DFT results

| crystal | space group | system | theory | remark | result |
|---|---|---|---|---|---|
| Hf₃RhCu₂Al₃ | P31m, No. 157 | iron substituting for rhodium, site fraction 1/6 | r²SCAN | - | DOS within ~0.4 eV of E_F 0.599 states/eV per atom |
| Y7Ni2TeSe | Imm2 | - | AM05 | - | DOS within ~0.4 eV of E_F 0.929 states/eV per atom |
| TiWPt₂Si₄ | P4/mmm, No. 123 | - | HSE12s | - | DOS within ~0.4 eV of E_F 0.377 states/eV per atom |
| Au₂AgIn₂Sn | P-4m2, No. 115 | - | r²SCAN | doubtful | DOS within ~0.4 eV of E_F 0.384 states/eV per atom |
| PtPdNi₂ | P4/mmm, No. 123 | - | r²SCAN | - | DOS within ~0.4 eV of E_F 1.122 states/eV per atom; spin polarisation in the vicinity of the Fermi level -64.76 %; max. atomic spin moment m_s 0.884 μB |
| TaNbC₂ | R-3m, No. 166 | neutral carbon vacancy (next to 6 Nb), 32 atoms/cell | optB88-vdW | - | DOS within ~0.4 eV of E_F 0.355 states/eV per atom |
| Ba₄SrGaAl₅ | P-6m2, No. 187 | neutral antisite aluminum on the barium sublattice (14-fold site), 44 atoms/cell | GGA-PBEsol | - | DOS within ~0.4 eV of E_F 0.652 states/eV per atom |
| A15 Ta₃Au | Pm-3n, No. 223 | niobium substituting for gold, 6.25% Nb-doped | BEEF-vdW | - | DOS within ~0.4 eV of E_F 1.070 states/eV per atom |
| Ta₆NbMo | Cmmm, No. 65 | tungsten substituting for molybdenum, site fraction 1/4 | r²SCAN | - | DOS within ~0.4 eV of E_F 1.196 states/eV per atom |
| CuCr₂O₄ | Fd-3m, No. 227 | neutral hydrogen at an interstitial site, 28 atoms/cell | GGA-PBEsol | - | DOS within ~0.4 eV of E_F 0.478 states/eV per atom; spin polarisation in the vicinity of the Fermi level 98.18 %; cell spin magnetic moment 21 μB; max. atomic spin moment m_s 2.358 μB |
| CrFe₂Al | P4/mmm, No. 123 | titanium substituting for chromium, site fraction 1/8 | r²SCAN | doubtful: the cells may be in different spin or electronic states, so their differences needn't come from the stated change | DOS within ~0.4 eV of E_F 0.729 states/eV per atom; spin polarisation in the vicinity of the Fermi level 11.40 %; cell spin magnetic moment 4.322 μB; max. atomic spin moment m_s 1.732 μB |
| MoCrP₄ | Cm, No. 8 | - | rMS-RPBEl | - | DOS within ~0.4 eV of E_F 0.279 states/eV per atom |
| YIn₂SnSe₄ | P2/m, No. 10 | neutral antisite selenium on the tin sublattice, 32 atoms/cell | GGA-PBEsol | doubtful: the cell's symmetry or starting geometry may have kept it from a lower structure | DOS within ~0.4 eV of E_F 0.276 states/eV per atom |
| HfTa₂Nb₅N₈ | P1, No. 1 | - | r²SCAN | - | DOS within ~0.4 eV of E_F 0.246 states/eV per atom |
| Sr₂MgCu₃As₄ | P-4m2, No. 115 | - | optB88-vdW | - | DOS within ~0.4 eV of E_F 0.175 states/eV per atom |
| Li₄Ba₃Bi₄ | C2/m, No. 12 | antimony substituting for bismuth (6-fold site), site fraction 1/12 | vdW-DF3-opt2 | - | DOS within ~0.4 eV of E_F 0.195 states/eV per atom |